Computed values

the gas-phase reaction MoCp2H2 → MoCpH2 + Cp / a collision-limit estimate on ωB97M-V//PBE0-D3(BJ) (remark: not checked against measurements; unsure, as CCSD(T) disagrees; a ground state's spin is unsure) / upper bound on log10(k∞/s⁻¹) at 200 °C -30.2 / upper bound on log10(k∞/s⁻¹) at 300 °C -20.9 / upper bound on log10(k∞/s⁻¹) at 400 °C -14.3
gas-phase reaction ZrF(OH)3 → Zr(OH)3 + F / a collision-limit estimate on PBE0-D3(BJ) (remark: not checked against measurements) / upper bound on log10(k∞/s⁻¹) at 200 °C -53.1 / upper bound on log10(k∞/s⁻¹) at 300 °C -41.0 / upper bound on log10(k∞/s⁻¹) at 400 °C -32.5
gas-phase reaction Sn(MeCp)2 → Sn(MeCp) + MeCp / a collision-limit estimate on ωB97M-V//PBE0-D3(BJ) (remark: not checked against measurements) / upper bound on log10(k∞/s⁻¹) at 200 °C -7.7 / upper bound on log10(k∞/s⁻¹) at 300 °C -2.7 / upper bound on log10(k∞/s⁻¹) at 400 °C 0.7
the gas-phase reaction FeF → Fe + F / a collision-limit estimate on CCSD(T)//PBE0-D3(BJ) (remark: not checked against measurements; a ground state's spin is unsure) / upper bound on log10(k∞/s⁻¹) at 200 °C -34.4 / upper bound on log10(k∞/s⁻¹) at 300 °C -25.7 / upper bound on log10(k∞/s⁻¹) at 400 °C -19.7
the gas-phase reaction MoCl(NMe2)4 → MoCl(NMe2)3 + NMe2 / a collision-limit estimate on r²SCAN-D4//PBE0-D3(BJ) (remark: not checked against measurements) / upper bound on log10(k∞/s⁻¹) at 200 °C -2.0 / upper bound on log10(k∞/s⁻¹) at 300 °C 1.7 / upper bound on log10(k∞/s⁻¹) at 400 °C 4.3
the gas-phase reaction PH2(NHtBu) → PH2 + NHtBu / a collision-limit estimate on CCSD(T)//PBE0-D3(BJ) (remark: not checked against measurements) / upper bound on log10(k∞/s⁻¹) at 200 °C -13.8 / upper bound on log10(k∞/s⁻¹) at 300 °C -8.1 / upper bound on log10(k∞/s⁻¹) at 400 °C -4.1
gas-phase reaction PbH4 → PbH3 + H / a collision-limit estimate on ωB97M-V//PBE0-D3(BJ) (remark: not checked against measurements) / upper bound on log10(k∞/s⁻¹) at 200 °C -13.8 / upper bound on log10(k∞/s⁻¹) at 300 °C -8.4 / upper bound on log10(k∞/s⁻¹) at 400 °C -4.6
gas-phase reaction In(dmamp)3 → In(dmamp)2 + dmamp, dmamp: 1-dimethylamino-2-methyl-2-propoxo / a collision-limit estimate on ωB97M(2)//PBE0-D3(BJ) (remark: not checked against measurements) / upper bound on log10(k∞/s⁻¹) at 200 °C -17.6 / upper bound on log10(k∞/s⁻¹) at 300 °C -10.5 / upper bound on log10(k∞/s⁻¹) at 400 °C -5.6